HSEsol predicts that tetragonal ScGa$_{15}$Te$_{8}$Se$_{32}$ (I-4) has a total magnetic moment per atom of 0.0 μ_B/atom. HSE gives monoclinic Ca$_{5}$MnO$_{6}$ (C2/m) a total magnetic moment per atom of 0.0 μ_B/atom. r²SCAN gives LaNi2Rh3 (P6/mmm) a total magnetic moment per atom of 0.0 μ_B/atom. r²SCAN+rVV10 gives InAsS3 (Cmc21) a total magnetic moment per atom of 0.0 μ_B/atom. r²SCAN predicts that Lu$_{3}$Ga$_{5}$O$_{12}$ garnet has a total magnetic moment per atom of 0.0 μ_B/atom. r²SCAN gives monoclinic InTaO$_{3}$ (C2/m) a total magnetic moment per atom of 0.0 μ_B/atom. HSE06+D3 predicts that monoclinic LaY$_{11}$In$_{12}$S$_{36}$ (Pm) has a total magnetic moment per atom of 0.0 μ_B/atom. r²SCAN predicts that hexagonal GaV$_{3}$N$_{2}$ (P6$_{3}$/mmc) has a total magnetic moment per atom of 0.0 μ_B/atom. r²SCAN predicts that tetragonal Fe$_{7}$Ni$_{5}$ (P4/mmm) has a total magnetic moment per atom of 1.9 μ_B/atom. HSEsol predicts that paratellurite (tellurium dioxide) has a total magnetic moment per atom of 0.0 μ_B/atom. r²SCAN+rVV10 gives rhombohedral CaGa$_{2}$I$_{6}$ (R-3) a total magnetic moment per atom of 0.0 μ_B/atom. HSE predicts that Ba13Nb14O42 (P-1) has a total magnetic moment per atom of 0.1 μ_B/atom. r²SCAN predicts that Ti3NbIr2 (P4/mmm) has a total magnetic moment per atom of 0.0 μ_B/atom. GGA-PBEsol gives monoclinic CuTa$_{2}$Te$_{4}$ (P2$_{1}$/m) a total magnetic moment per atom of 0.0 μ_B/atom. r²SCAN gives orthorhombic Pr$_{3}$Ag$_{4}$Sn$_{4}$ (Immm) (remark: 4f moments left out) a total magnetic moment per atom of 0.0 μ_B/atom. r²SCAN+rVV10 gives InSi2Sb (I-42d) a total magnetic moment per atom of 0.0 μ_B/atom. r²SCAN+rVV10 gives Ho5BiTe5 (C2/m) (remark: 4f moments left out) a total magnetic moment per atom of 0.0 μ_B/atom. r²SCAN+rVV10 gives orthorhombic germanium monosulfide (Pnma) a total magnetic moment per atom of 0.0 μ_B/atom. r²SCAN+rVV10 gives cubic La$_{12}$Ni$_{6}$Hg (Im-3) a total magnetic moment per atom of 0.0 μ_B/atom. r²SCAN gives orthorhombic Sc$_{5}$Ni$_{4}$Ge$_{6}$ (Immm) a total magnetic moment per atom of 0.0 μ_B/atom. r²SCAN gives Y5AuSe4 (I4/m) a total magnetic moment per atom of 0.0 μ_B/atom. r²SCAN predicts that tetragonal MnPd$_{5}$Ge (P4/mmm) has a total magnetic moment per atom of 0.0 μ_B/atom. r²SCAN+rVV10 gives monoclinic Pd$_{5}$Se$_{4}$ (P2$_{1}$/c) a total magnetic moment per atom of 0.0 μ_B/atom. r²SCAN gives tetragonal SrAuSn$_{3}$ (I4mm) a total magnetic moment per atom of 0.0 μ_B/atom. r²SCAN predicts that tetragonal Zn$_{2}$SnSiP$_{4}$ (I-4) has a total magnetic moment per atom of 0.0 μ_B/atom. HSE gives Y2Se3 (Ia-3) a total magnetic moment per atom of 0.0 μ_B/atom. r²SCAN gives orthorhombic ThSi (thorium monosilicide) (Pnma) a total magnetic moment per atom of 0.0 μ_B/atom. r²SCAN gives rhombohedral CdAlSbS (R3m) a total magnetic moment per atom of 0.0 μ_B/atom. r²SCAN+rVV10 gives orthorhombic Mg$_{2}$CdTe$_{3}$ (Cmc2$_{1}$) a total magnetic moment per atom of 0.0 μ_B/atom. r²SCAN predicts that orthorhombic Ba$_{2}$LaCu$_{4}$O$_{8}$ (Cmmm) has a total magnetic moment per atom of 0.0 μ_B/atom. HSE predicts that rhombohedral Sc$_{3}$O$_{3}$(AsO$_{4}$) (R3m) has a total magnetic moment per atom of 0.0 μ_B/atom. r²SCAN+rVV10 gives rhombohedral Pt$_{2}$Te$_{3}$ (R-3m) a total magnetic moment per atom of 0.0 μ_B/atom.